Computed values

Hf2InV (P4/mmm), +1% biaxial strain parallel to (001); N12; reflectance at 589 nm 53.90 %; refractive index at 589 nm 4.639; extinction coefficient at 589 nm 2.908; refractive index at 193 nm 1.119; extinction coefficient at 193 nm 2.027
AlBr4Ga3S4 (Cm); rVV10; mean electron mass 0.31 m_e
NiRu2Sn3 (Cmmm), keeping the Fe2NiSn3 lattice; PET-OMat-S (machine-learned potential); shear modulus (Hill average) 58.77 GPa; Young's modulus (Hill average) 159.0 GPa; Poisson's ratio (Hill average) 0.352; longitudinal speed of sound in a polycrystal 5.176 km/s; transverse speed of sound in a polycrystal 2.471 km/s; elastic Debye temperature 317.3 K
La6MoO12 (R-3); evGW0@r2SCAN; calculated band gap 4.51 eV
Ag2BiInSn (C2/m); HSE06 hybrid DFT; energy of formation 0.06 eV/atom
CsN2O8Ta (C2/m); TASK (remark: doubtful); hole mass (harmonic mean over directions) 3.311 m_e
GeMnSn (I4mm), spin-parallel state; DFT (PBEsol); net moment 0.76 μB/atom
AgBaHfKS4 (P-42c); DFT (PBEsol); mean electron mass 0.90 m_e